r²SCAN+rVV10 gives the band of the rock of SiH3 bonded to Si (mixed with the motion of the slab's own bonds; 4 modes per cell) at the reacting site after the step Si2H6(g) → SiH3* + SiH3* (at the two atoms of one dimer (bare Si and bare Si)) on (2×1) Si(001) with H termination everywhere else (cell covering 2.4 square nanometres) (remark: the product may have lower forms) an intensity-weighted harmonic frequency ΣI_iω_i/ΣI_i of 522 cm^-1 and a harmonic freq. (deuterated, H → D) of 413 cm^-1.

GGA-PBEsol predicts that the band of the O-H stretch of hydrogen-bonded OH bonded to Si (the highest in wavenumber of 3 such; one mode per cell) at the reacting site before the step O-H* + HfCl4 → O-HfCl3* + HCl on OH-terminated amorphous SiO2 (4.1 OH nm⁻²) (cell covering 1.5 square nanometres) (remark: such values missed their lab check in r2SCAN+rVV10; one small patch, and a learned potential made the glass) has a harmonic frequency of 3467 cm^-1.